- isolated neutral C–Tl atom pair, lowest of the calculated electronic states: scalar-relativistic r2SCAN E_HOMO at R = 0.2 Å -2.53 eV, E_HOMO at R = 0.25 Å -2.59 eV, E_HOMO at R = 0.3 Å -3.68 eV, E_HOMO at R = 0.35 Å -4.84 eV, E_HOMO at R = 0.4 Å -5.49 eV, E_HOMO at R = 0.45 Å -6.55 eV
- isolated neutral S–Ta atom pair, lowest of the calculated electronic states: scalar-relativistic r2SCAN E_HOMO at R = 0.25 Å -5.42 eV, E_HOMO at R = 0.3 Å -3.68 eV, E_HOMO at R = 0.35 Å -2.91 eV, E_HOMO at R = 0.4 Å -3.17 eV, E_HOMO at R = 0.45 Å -4.09 eV, E_HOMO at R = 0.5 Å -3.86 eV
- isolated neutral Mo–Ag atom pair, lowest of the calculated electronic states: scalar-relativistic r2SCAN E_HOMO at R = 0.3 Å -4.84 eV, E_HOMO at R = 0.35 Å -4.13 eV, E_HOMO at R = 0.4 Å -4.13 eV, E_HOMO at R = 0.45 Å -4.03 eV, E_HOMO at R = 0.5 Å -4.99 eV, E_HOMO at R = 0.6 Å -4.19 eV
- an isolated pair of neutral Si and Ar atoms, lowest electronic state found: scalar-relativistic r2SCAN E_HOMO at R = 1.6 Å -3.83 eV, E_HOMO at R = 1.8 Å -4.03 eV, E_HOMO at R = 2 Å -4.19 eV, E_HOMO at R = 2.2 Å -4.33 eV, E_HOMO at R = 2.4 Å -4.46 eV, E_HOMO at R = 2.6 Å -4.58 eV
- isolated neutral Ar–Au atom pair, lowest of the calculated electronic states: scalar-relativistic r2SCAN E_HOMO at R = 0.7 Å -2.98 eV, E_HOMO at R = 0.8 Å -3.41 eV, E_HOMO at R = 0.9 Å -3.51 eV, E_HOMO at R = 1 Å -3.59 eV, E_HOMO at R = 1.1 Å -3.65 eV, E_HOMO at R = 1.2 Å -3.70 eV
- an isolated pair of neutral Zr and Tc atoms, lowest electronic state found: scalar-relativistic r2SCAN E_HOMO at R = 0.7 Å -2.19 eV, E_HOMO at R = 0.8 Å -2.47 eV, E_HOMO at R = 0.9 Å -2.75 eV, E_HOMO at R = 1 Å -2.81 eV, E_HOMO at R = 1.1 Å -2.81 eV, E_HOMO at R = 1.2 Å -2.83 eV
- isolated neutral K–Rb atom pair, lowest of the calculated electronic states: scalar-relativistic r2SCAN E_HOMO at R = 3.25 Å -2.65 eV, E_HOMO at R = 3.5 Å -2.60 eV
- an isolated pair of neutral Ar and Br atoms, lowest electronic state found: scalar-relativistic r2SCAN E_HOMO at R = 0.2 Å -4.74 eV, E_HOMO at R = 0.25 Å -5.38 eV, E_HOMO at R = 0.3 Å -5.47 eV, E_HOMO at R = 0.35 Å -5.46 eV, E_HOMO at R = 0.4 Å -4.71 eV, E_HOMO at R = 0.45 Å -3.86 eV
- an isolated pair of neutral Ga and Hf atoms, lowest electronic state found: scalar-relativistic r2SCAN E_HOMO at R = 1.4 Å -4.31 eV, E_HOMO at R = 1.5 Å -4.35 eV, E_HOMO at R = 1.6 Å -4.40 eV, E_HOMO at R = 1.8 Å -4.27 eV, E_HOMO at R = 2 Å -4.45 eV, E_HOMO at R = 2.2 Å -4.13 eV
- isolated neutral Ar–Se atom pair, lowest of the calculated electronic states: scalar-relativistic r2SCAN E_HOMO at R = 0.5 Å -3.94 eV, E_HOMO at R = 0.6 Å -3.92 eV, E_HOMO at R = 0.7 Å -3.37 eV, E_HOMO at R = 0.8 Å -3.86 eV, E_HOMO at R = 0.9 Å -3.95 eV, E_HOMO at R = 1 Å -4.04 eV
- an isolated pair of neutral Ca and Lu atoms, lowest electronic state found: scalar-relativistic r2SCAN E_HOMO at R = 0.7 Å -4.17 eV, E_HOMO at R = 0.8 Å -3.86 eV, E_HOMO at R = 0.9 Å -4.28 eV, E_HOMO at R = 1 Å -4.16 eV, E_HOMO at R = 1.1 Å -3.00 eV, E_HOMO at R = 1.2 Å -3.24 eV
- isolated neutral Na–S atom pair, lowest of the calculated electronic states: scalar-relativistic r2SCAN E_HOMO at R = 0.4 Å -4.50 eV, E_HOMO at R = 0.45 Å -5.17 eV, E_HOMO at R = 0.5 Å -5.03 eV, E_HOMO at R = 0.6 Å -5.07 eV, E_HOMO at R = 0.7 Å -5.15 eV, E_HOMO at R = 0.8 Å -4.99 eV
- isolated neutral Te–Xe atom pair, lowest of the calculated electronic states: scalar-relativistic r2SCAN E_HOMO at R = 3.75 Å -5.41 eV
- isolated neutral Ga–Rb atom pair, lowest of the calculated electronic states: scalar-relativistic r2SCAN E_HOMO at R = 0.6 Å -3.57 eV, E_HOMO at R = 0.7 Å -3.19 eV, E_HOMO at R = 0.8 Å -3.15 eV, E_HOMO at R = 0.9 Å -3.17 eV, E_HOMO at R = 1 Å -3.20 eV, E_HOMO at R = 1.1 Å -3.22 eV
- isolated neutral Cl–Ca atom pair, lowest of the calculated electronic states: scalar-relativistic r2SCAN E_HOMO at R = 1 Å -2.92 eV, E_HOMO at R = 1.1 Å -2.35 eV, E_HOMO at R = 1.2 Å -3.00 eV, E_HOMO at R = 1.3 Å -2.75 eV, E_HOMO at R = 1.4 Å -3.10 eV, E_HOMO at R = 1.5 Å -3.00 eV
- an isolated pair of neutral Ge and Ir atoms, lowest electronic state found: scalar-relativistic r2SCAN E_HOMO at R = 1.4 Å -4.99 eV, E_HOMO at R = 1.5 Å -4.96 eV, E_HOMO at R = 1.6 Å -4.72 eV, E_HOMO at R = 1.8 Å -5.29 eV, E_HOMO at R = 2 Å -5.22 eV